Calculated properties

When gaseous Rh(EtCp)(CO)2 (name: dicarbonyl(ethylcyclopentadienyl)rhodium) is calculated with G0W0@ωB97X-D3(BJ)//ωB97X-D3(BJ) (remark: not checked against measurements), the ionisation energy of occupied level 19, counted from the highest, degenerate levels grouped is 18.3 eV, the ionisation energy of occupied level 20, counted from the highest, degenerate levels grouped is 18.5 eV, the ionisation energy of occupied level 21, counted from the highest, degenerate levels grouped is 18.7 eV, the ionisation energy of occupied level 22, counted from the highest, degenerate levels grouped is 20.6 eV, the ionisation energy of occupied level 23, counted from the highest, degenerate levels grouped is 22.7 eV and the ionisation energy of occupied level 24, counted from the highest, degenerate levels grouped is 24.9 eV. We ran G0W0@ωB97X-D3(BJ)//ωB97X-D3(BJ) on gaseous SiBr(OMe)2 (name: bromodimethoxosilicon) (remark: not checked against measurements) and found that its ionisation energy of occupied level 19, counted from the highest, degenerate levels grouped is 31.4 eV and its ionisation energy of occupied level 20, counted from the highest, degenerate levels grouped is 32.0 eV.